Calculated properties

GaNi$_{4}$SbZr$_{2}$ (P$\bar{3}$m1), under uniaxial strain of +2% in the [1$\bar{1}$00] direction; r²SCAN; lattice constant a: 4.188 Å; c-axis lattice parameter: 8.136 Å; mass per unit volume: 8.294 g/cm^3; average nearest-neighbor distance: 2.529 Å; shortest Sb nearest-neighbour distance: 2.526 Å; longest Sb–X distance (X = first-shell neighbor): 2.541 Å